When the potassium zinc aluminum sulfide KZnAlS3 (space group Cc) is calculated with DFT-r2SCAN (remark: without LO-TO splitting), the highest zone-center phonon is 477 cm-1.
When BAsO3 (space group R3c) is calculated with DFT-r2SCAN (remark: without LO-TO splitting), the highest zone-center phonon is 1224 cm-1.